[PBEsol + defect scattering theory] AlIr [Pm-3m, #221], substitutional nickel impurity at the iridium site (Ni_Ir) (remark: not checked against measurements; may not be converged with the cell's size; spin-orbit coupling would change it; it's magnetic in only some functionals): dρ_0/dc (c → 0) = 9.39 μΩ cm per at.%
[PBEsol ΔSCF on r2SCAN+rVV10 geometries] SiO2 (amorphous, 4.1 surface OH per nm²), O atom (in C8H11O2Si; bonded to C and Si) of the adsorbed product of the step O-H* + SiPh(OMe)3 → O-SiPh(OMe)2* + MeOH, areal coverage of 0.69 per square nanometer (remark: its lab check passed, but had no case like this; one small patch, and a learned potential made the glass; the surface is metastable, as it has a lower form; the product may have lower forms): O 1s core-electron binding energy (CEBE) from the adsorbate-free substrate's vacuum level on a scale anchored to one measured line = 538.20 eV, EB(O 1s) − EB(substrate O 1s) = 0.04 eV
[PBEsol ΔSCF on r2SCAN geometries] hexagonal GaN, germanium–fluorine complex (Ge_Ga–F_N), charge +1, atom: F with 3 Ga at 2.01 to 2.05 Å and 2 N at 2.60 Å, part of the defect (remark: such values missed their lab check, which had only other elements): F 1s XPS chemical shift vs. F on the N site (q = +2) = -1.02 eV
[r2SCAN+rVV10] a bilayer of WSSe (S-W-Se from the bottom) on WSe2 with its upper layer shifted 5/6 of the cell's long diagonal from AbA AbA stacking, sites lettered from the bottom, anions in capitals, strained to a common lattice, AbA BcB is at 1/3 (remark: not checked against measurements): stacking energy relative to AbA BcB = 47.54 meV per unit cell, interlayer gap Δz between the interfacial atomic planes = 3.535 Å, potential step (top vacuum minus bottom vacuum) = 666.8 mV
[PW6B95-D3(BJ)//ωB97X-D3(BJ)] gas-phase HCl activation by RuCl2(CO)2 through oxidative addition to yield RuHCl3(CO)2 (remark: the same calculation in ωB97M-V missed its lab check on activation energies): singlet TS enthalpy relative to isolated reactants (T = 298 K) = 69.7 kJ/mol
[ωB97M-V/SMD//B3LYP-D4 with no outer waters] aqueous species FeF(H2O)5⁺, octahedral environment, total spin 2: Wiberg index W_Fe–F = 0.30, Wiberg index of the iron–water bond = 0.14
[a collision-limit estimate on ωB97M-V//PBE0-D3(BJ)] gas-phase reaction W(CO)5(SMe2) → W(CO)4(SMe2) + CO (remark: not checked against measurements): log₁₀ of the upper-bound high-pressure-limit rate coefficient in s⁻¹ at 200 °C = -0.5, log₁₀ of the upper-bound high-pressure-limit rate coefficient in s⁻¹ at 300 °C = 2.8, log₁₀ of the upper-bound high-pressure-limit rate coefficient in s⁻¹ at 400 °C = 5.1
[DD-r2SCAN] zinc-blende Si0.5Ge0.5, substitutional cadmium impurity at the silicon site (Cd_Si), chemically ordered alloy, total spin moment of 1 μ_B in the -1 charge state and 0 μ_B in the -2 charge state (remark: such barriers missed their lab check, and real ones can be far lower): ΔEb for e⁻ capture (Marcus), initial charge state -1 = 0.47 eV, ΔEb for h⁺ capture (Marcus), initial charge state -2 = 0.47 eV
[RPBE//r2SCAN+rVV10] Mo(110) bearing 8.0 terrace F per nm², etch step *MoF3 + *F → MoF4(g) (the Mo is an adatom, and takes F from the terrace), 1.12 nm² surface cell (remark: not checked against measurements): reaction energy with the products still adsorbed = -0.32 eV
[LC-ωPBE-D3(BJ)/SMD//B3LYP-D4 with no outer waters] the aqueous equilibrium [TiO(H2O)5]²⁺ + C4H6O6 ⇌ [TiO(C4H6O6)(H2O)4]²⁺ + H2O, ligand, in any protonation state: L-tartrate (remark: not checked against measurements, and ωB97M-V/SMD's mean absolute error on binding constants is 8.1 log units): logarithm of the equilibrium constant (log_10 K) at 25 °C = -2.6
[HSE06 on r2SCAN+rVV10 geometries] layered hexagonal GaN alloyed with Y (8.33% of the cation sublattice), flat layers imposed, pinned to the wurtzite polymorph's (0001) surface mesh, biaxial in-plane strain of +3%, cation disorder from a single Ga44Y4N48 SQS (remark: this method missed its lab check): calculated energy band gap (counting any defect levels) = 2.66 eV
[PBEsol + Boltzmann transport] MnP-type PtSi(010) with one adsorbed C atom per cell, 134 Å² surface cell (remark: the same calculation in r2SCAN missed its lab check on pure metals): degree of diffuse electron scattering, 1 - p (0 when purely specular) = 0.734, one surface's contribution to (ρ − ρ0)d in a thick film, averaged over all current directions = 21.97 μΩ cm nm, excess resistivity × film thickness per surface, thick-film limit, for current flow along [100] = 24.13 μΩ cm nm, excess resistivity × film thickness per surface, thick-film limit, for current flow along [001] = 19.91 μΩ cm nm, σ_diff per defect = 59.0 Å², added resistivity × thickness versus the clean surface, scaled to one defect per nm² = 17.65 μΩ cm nm
[r2SCAN] a-InGaZnO4 cooled at a rate of 3 × 10¹² K/s, O atom (bonded to 2 Ga and 1 Zn; 3.75 Å from the defect) at interstitial H (charge -1; as a hydroxyl; nearest metals Ga at 2.3 Å, Ga at 2.5 Å, In at 2.7 Å, In at 2.9 Å and Ga at 2.9 Å) (remark: such values missed their lab check; a learned potential made the glass; it may ionize in a larger cell; metals trap two of the electrons, and in HSE06 such forms are almost never as stable as charge +1; includes a lasting rearrangement of the glass): oxygen-17 quadrupolar coupling C_Q = 4.75 MHz, EFG asymmetry parameter η = 0.47
[rev-vdW-DF2//r2SCAN+rVV10] NH2 over hydroxylated h-La2O3(0001) (hexagonal, 10.0 OH per nm²), non-dissociative adsorption, θ = 0.83 nm⁻² (remark: not checked against measurements; one of several forms of this termination; the surface is metastable, as it has a lower form): Ead (negative values indicate attraction to the surface) = -0.68 eV
[r2SCAN] bixbyite In2O3, vacancy-assisted diffusion of substitutional chlorine on oxygen sites, path: the lowest for long-range travel, charge +3 (remark: a rival form or path lies close; not checked against measurements): migration volume ΔVm = ∂Em/∂P = 6.0 Å^3, strain derivative of the migration barrier for biaxial strain in the (001) plane (tensile positive), minimum over orientations = -111 meV/%, biaxial strain sensitivity of the activation energy for migration, (001) plane, tension positive, signed maximum over orientations = -29 meV/%, lower limit over orientations of the slope of hopping barrier versus tensile strain, uniaxial loading along [110] = -117 meV/%, (∂Em/∂ε)_max over orientations, uniaxial stress along [110], tension positive = 84 meV/%
[ωB97X-D3(BJ)] gaseous InMe(OtBu)⁻, singlet, anion of: (tert-butoxo)(methyl)indium: center-to-ligand In-C separation = 2.263 Å, indium–oxygen distance = 2.145 Å, C-In-O bond angle = 89 deg